Relaxed structures from a DFT study of the reaction NH2* → NH* + H* on Ir(111) precovered with 7.8 NH per nm²

They can include metastable forms and reference structures, such as a clean host or a free molecule. Learned potentials proposed many of the starting structures, and made any amorphous part.

A slab (H8Ir96N8), relaxed in rev-vdW-DF2 with the first 64 atoms held:
112
Lattice="10.9144 0 0 -5.4572 9.4522 0 0 0 27.5" pbc="T T F"
Ir 1.364 0.788 6
Ir 4.093 0.788 6
Ir 6.822 0.788 6
Ir 9.55 0.788 6
Ir 0 3.151 6
Ir 2.729 3.151 6
Ir 5.457 3.151 6
Ir 8.186 3.151 6
Ir -1.364 5.514 6
Ir 1.364 5.514 6
Ir 4.093 5.514 6
Ir 6.822 5.514 6
Ir -2.729 7.877 6
Ir 0 7.877 6
Ir 2.729 7.877 6
Ir 5.457 7.877 6
Ir 0 0 8.228
Ir 2.729 0 8.228
Ir 5.457 0 8.228
Ir 8.186 0 8.228
Ir -1.364 2.363 8.228
Ir 1.364 2.363 8.228
Ir 4.093 2.363 8.228
Ir 6.822 2.363 8.228
Ir -2.729 4.726 8.228
Ir 0 4.726 8.228
Ir 2.729 4.726 8.228
Ir 5.457 4.726 8.228
Ir -4.093 7.089 8.228
Ir -1.364 7.089 8.228
Ir 1.364 7.089 8.228
Ir 4.093 7.089 8.228
Ir 0 1.575 10.456
Ir 2.729 1.575 10.456
Ir 5.457 1.575 10.456
Ir 8.186 1.575 10.456
Ir -1.364 3.938 10.456
Ir 1.364 3.938 10.456
Ir 4.093 3.938 10.456
Ir 6.822 3.938 10.456
Ir -2.729 6.301 10.456
Ir 0 6.301 10.456
Ir 2.729 6.301 10.456
Ir 5.457 6.301 10.456
Ir -4.093 8.665 10.456
Ir -1.364 8.665 10.456
Ir 1.364 8.665 10.456
Ir 4.093 8.665 10.456
Ir 1.364 0.788 12.684
Ir 4.093 0.788 12.684
Ir 6.822 0.788 12.684
Ir 9.55 0.788 12.684
Ir 0 3.151 12.684
Ir 2.729 3.151 12.684
Ir 5.457 3.151 12.684
Ir 8.186 3.151 12.684
Ir -1.364 5.514 12.684
Ir 1.364 5.514 12.684
Ir 4.093 5.514 12.684
Ir 6.822 5.514 12.684
Ir -2.729 7.877 12.684
Ir 0 7.877 12.684
Ir 2.729 7.877 12.684
Ir 5.457 7.877 12.684
Ir 2.73 0.018 14.915
Ir 8.187 0.005 14.886
Ir -1.362 2.359 14.944
Ir 1.356 2.367 14.916
Ir 4.099 2.355 14.923
Ir 6.838 2.372 14.913
Ir -2.721 4.719 14.908
Ir 0.011 4.715 14.873
Ir 2.734 4.715 14.924
Ir 5.453 4.72 14.87
Ir -4.095 7.099 14.9
Ir -1.354 7.087 14.876
Ir 1.357 7.094 14.906
Ir 4.103 7.101 14.907
Ir -0.002 9.432 14.904
Ir 5.46 9.437 14.919
Ir 5.467 1.522 17.076
Ir -1.376 3.956 17.124
Ir 6.855 3.962 17.125
Ir -2.704 6.285 17.087
Ir -0.005 6.276 17.108
Ir 2.728 6.318 17.061
Ir 5.464 6.275 17.106
Ir -1.355 8.633 17.147
Ir -0.013 1.581 17.186
Ir 2.826 1.589 17.229
Ir 1.344 3.97 17.218
Ir 4.155 3.955 17.192
Ir 8.155 1.639 17.273
Ir -4.108 8.559 17.255
Ir 1.286 8.598 17.312
Ir 4.113 8.608 17.291
N 1.407 0.769 18.379
N 2.774 3.207 18.443
N 5.548 4.763 18.443
N -2.655 7.768 18.442
N 6.723 0.824 18.463
N 9.553 0.82 18.45
N -0.077 4.767 18.452
N 2.711 7.734 18.473
H 1.389 0.788 19.405
H 9.574 0.839 19.477
H 6.701 0.856 19.487
H 2.795 3.211 19.469
H -0.085 4.774 19.477
H 5.539 4.755 19.468
H 2.716 7.703 19.497
H -2.653 7.751 19.466
